| formula | space group | system | theory | mean distance to the nearest neighbour [Å] | distance between the film's outermost nuclei [Å] | shortest distance between two atoms [Å] |
|---|---|---|---|---|---|---|
| (100) tetragonal Cu$_2$AgMg surface | I4/mmm, No. 139 | film thickness 7.7 Å | r²SCAN | 2.627 | 6.111 | 2.582 |